Simulation summary

Crystal  Symmetry  System  Theory  Calculated energy band gap [eV]  measured
ferroelectric LiNbO3  R3c  +3% biaxial strain in the (0001) plane, other dimensions held  HSE06@PBE  5.32  unstrained LiNbO3 (R3c): band gap 4.0 eV (approximate value)
Sn3Ge5  Pm  at 2 GPa  DFT (LDA)  0.00  -